HCOO adsorbed on Mo(110) precovered with 1.1 PhMe per nm², 1.75 nm² of surface per periodic cell by r2SCAN+rVV10//rev-vdW-DF2 (remark: the same calculation in rev-vdW-DF2 missed its lab check on clean surfaces; the clean surface's cell may differ in width) -> coverage-induced change in adsorption energy from the clean surface (positive if weaker) -0.06 eV